{"compound": "Zn4NiCuGa2", "space_group": "P4/mmm", "method": "PET-OMat-S (machine-learned potential)", "mean atomic volume [Å^3/atom]": 14.5}
{"compound": "monoclinic Lu4AlSiNO8", "space_group": "P21/c, No. 14", "method": "MACE-MPA-0 (machine-learned potential)", "Hill-averaged shear modulus GH [GPa]": 71.91, "VRH Young's modulus [GPa]": 185.8, "Poisson's ratio from the Hill-averaged bulk and shear moduli": 0.292, "polycrystalline longitudinal elastic wave velocity vl [km/s]": 5.641, "polycrystalline transverse sound velocity [km/s]": 3.058, "Debye temperature from elastic wave velocities [K]": 433.0}
{"compound": "tetragonal CaPdSn6", "space_group": "P4/mmm, No. 123", "method": "PET-OMAD-S (machine-learned potential)", "heat of formation [eV atom⁻¹]": -0.28}
{"compound": "ZrMn2Zn3", "space_group": "P4/mmm", "method": "N12", "density of states N(E) averaged over approximately EF ± 0.4 eV [states/eV per atom]": 0.789, "largest on-site spin moment [Bohr magnetons]": 3.027}
{"compound": "HfNi4S4", "space_group": "I-42m", "system": "-0.5% biaxial strain in the (110) plane", "method": "PET-MAD-S 1.6 (machine-learned potential)", "total energy per atom referenced to zero strain [meV atom⁻¹]": 0.409, "average in-plane stress (σxx + σyy)/2 (tensile > 0) [GPa]": -0.780}
{"compound": "monoclinic Na2CdPbO4", "space_group": "P2/m, No. 10", "method": "MACE-MPA-0 (machine-learned potential)", "incompressibility [GPa]": 73}
{"compound": "monoclinic Fe2As2O7", "space_group": "P21/c, No. 14", "method": "HSE06 hybrid DFT", "largest on-site spin moment [Bohr magnetons]": 3.571}
{"compound": "orthorhombic Cr4FeIr4", "space_group": "Imm2, No. 44", "method": "r2SCAN meta-GGA", "a [Å]": 3.658, "length of lattice vector b [Å]": 7.834, "lattice parameter c [Å]": 7.922, "mass density [g/cm³]": 15.11, "mean nearest-neighbour distance [Å]": 2.553}
{"compound": "orthorhombic Zr8Zn4InGa3", "space_group": "Immm, No. 71", "system": "-1.5% biaxial strain in the (010) plane", "method": "PET-OMAD-S (machine-learned potential)", "mean atomic volume [Å^3/atom]": 18.1}
{"compound": "hexagonal SrAu3Al2", "space_group": "P6/mmm, No. 191", "method": "HSE06 hybrid DFT", "remark": "doubtful", "density of states N(E) averaged over approximately EF ± 0.2 eV [states/eV per atom]": 0.398}
{"compound": "Zn4O3Te", "space_group": "I-42m", "method": "HSE06 hybrid DFT", "theoretical Eg^dir [eV]": 1.426}
{"compound": "monoclinic IrCo4", "space_group": "C2/m, No. 12", "method": "r2SCAN meta-GGA", "remark": "doubtful: it includes the strain energy of another functional's geometry", "heat of formation [eV atom⁻¹]": 0.04}
{"compound": "Ta2VO6", "space_group": "P42/mnm", "system": "+2% biaxial strain in the (100) plane", "method": "HSE06 hybrid DFT", "remark": "not the ground state", "largest on-site spin moment [Bohr magnetons]": 2.571}
{"compound": "cubic PbVO3", "method": "WC", "remark": "doubtful: the k-mesh, or the interpolation on it, may be too coarse", "magnetic moment [Bohr magnetons per atom]": 0.08}
{"compound": "orthorhombic K2MnF4", "space_group": "Fmmm, No. 69", "method": "DFT (PBEsol)", "effective mass of electrons [m₀]": 0.54}
{"compound": "ZnN4H8Cl2", "space_group": "C2/m", "method": "DD-r²SCANH", "theoretical band gap [eV]": 7.97}